Calculated properties

| Compound | Space group | Case | Method | Remark | Overall reaction energy per atom removed [eV] |
|---|---|---|---|---|---|
| (0001) surface of ruthenium with one adatom | - | reaction Ru* + CO(g) → Ru(CO)(g) at the added Ru atom (originally bonded to 3 Ru), 1.57 nm² cell | rev-vdW-DF2//r²SCAN+rVV10 | not checked against measurements; its electronic state is in doubt | 2.65 |
| (100) surface of HfF₄ | - | reaction Hf* + 4 F* + 4 SiBr4(g) → Hf vacancy + HfBr4(g) + 4 SiFBr3(g) at a top Hf atom (originally bonded to 6 F), 1.52 nm² cell | r²SCAN+rVV10 | this method missed its lab check on which materials etch | 2.21 |
| periodic bulk crystal of HfO₂ | P21/c | etch reaction HfO2(s) + 4 CF3COOH(g) → Hf(CF3COO)4(g) + 2 H2O(g) | r²SCAN+rVV10 | - | 0.64 |
| (100) surface of HfF₄ | - | reaction Hf* + 4 F* + Al(CH3)3(g) → Hf vacancy + HfF3(CH3)(g) + AlF(CH3)2(g) at a top Hf atom (originally bonded to 6 F), 1.52 nm² cell | ωB97M-V//r²SCAN+rVV10 | r2SCAN+rVV10 missed its lab check on which materials etch | 3.77 |
| F-terminated α-Al₂O₃(0001) (15.3 F/nm²) | - | reaction Al* + 3 F* + 2 SiI4(g) → Al vacancy + AlFI2(g) + 2 SiFI3(g) at a top Al atom (originally bonded to 3 O and 3 F), 1.37 nm² cell | ωB97M-V//r²SCAN+rVV10 | r2SCAN+rVV10 missed its lab check on which materials etch | 4.17 |
| fivefold-coordinated site on the α-AlF₃ (01-12) surface | - | reaction Al* + 3 F* + 3 Sn(acac)2(g) → Al vacancy + Al(acac)3(g) + 3 SnF(acac)(g) at a top Al atom (originally bonded to 5 F), 1.92 nm² cell | r²SCAN+rVV10 | this method missed its lab check on which materials etch | 3.79 |
| periodic bulk crystal of ZnO | P63mc | etch reaction ZnO(s) + 2 HCl(g) + THF(g) → ZnCl2(THF)(g) + H2O(g) | r²SCAN+rVV10 | - | -0.73 |
| periodic bulk crystal of InF₃ | R-3c | etch reaction InF3(s) + H2(g) → InHF2(g) + HF(g) | r²SCAN+rVV10 | - | 3.75 |
| fluorinated β-Ga2O3(010), with 11.6 F per nm² | - | reaction Ga* + 3 F* + 3 Si(CH3)3(OCH3)(g) → Ga vacancy + Ga(OCH3)3(g) + 3 SiF(CH3)3(g) at a top Ga atom (originally bonded to 3 F and 2 O), 1.37 nm² cell | ωB97M-V//r²SCAN+rVV10 | r2SCAN+rVV10 missed its lab check on which materials etch; the surface is metastable, as it has a lower form | 4.15 |
| periodic bulk crystal of NiCl₂ | R-3m | etch reaction NiCl2(s) + 2 NH3(g) → NiCl2(NH3)2(g) | RPBE//r²SCAN+rVV10 | only r2SCAN+rVV10 has a lab check's verdict; another spin state is close in energy | -0.96 |
| periodic bulk crystal of FeCl₂ | C2/m | etch reaction FeCl2(s) + CO(g) → FeCl2(CO)(g) | HSE06-D3(BJ)//r²SCAN+rVV10 | only r2SCAN+rVV10 has a lab check's verdict | 1.66 |
| periodic bulk crystal of CuCl₂ | C2/m | etch reaction CuCl2(s) + 2 HCOOH(g) → Cu(HCOO)2(g) + 2 HCl(g) | HSE06-D3(BJ)//r²SCAN+rVV10 | only r2SCAN+rVV10 has a lab check's verdict | 2.34 |
| amorphous HfO2 with 6.7 F per nm² | - | reaction Hf* + 4 F* + 4 HNMe2(g) → Hf vacancy + Hf(NMe2)4(g) + 4 HF(g) at a top Hf atom (originally bonded to 5 F and 1 O), 1.19 nm² cell | rev-vdW-DF2//r²SCAN+rVV10 | r2SCAN+rVV10 missed its lab check on which materials etch; one patch of a glass that a learned potential made; the surface is metastable, as it has a lower form | 7.97 |
| bulk YF3 | Pnma | etch reaction YF3(s) + Hhfac(g) → YF2(hfac)(g) + HF(g) | RPBE//r²SCAN+rVV10 | only r2SCAN+rVV10 has a lab check's verdict | 2.02 |
| fluorinated bixbyite Y2O3(111), with 3.1 F per nm² | - | reaction Y* + 3 F* + 3 HCl(g) → Y vacancy + YCl3(g) + 3 HF(g) at a top Y atom (originally bonded to 3 O and 3 F), 1.94 nm² cell | r²SCAN+rVV10 | this method missed its lab check on which materials etch | 8.86 |
| LaF3(0001) | - | reaction La* + 3 F* + CH3SH(g) → La vacancy + LaF2(SCH3)(g) + HF(g) at a top La atom (originally bonded to 9 F), 1.33 nm² cell | ωB97M-V//r²SCAN+rVV10 | r2SCAN+rVV10 missed its lab check on which materials etch | 7.48 |
| fluorinated monoclinic ZrO2(-111), with 18.0 F per nm² | - | reaction Zr* + 4 F* + H(Me2amd)(g) → Zr vacancy + ZrF3(Me2amd)(g) + HF(g) (Me2amd = N,N'-dimethylacetamidinate) at a top Zr atom (originally bonded to already come out onto the surface, 6.4 Å from its site, and has 6 F), in a rebuilt form of the surface, 1.33 nm² cell | r²SCAN+rVV10 | this method missed its lab check on which materials etch; the surface has many rebuilt forms, and lower ones may exist; the surface is metastable, as it has a lower form | 2.83 |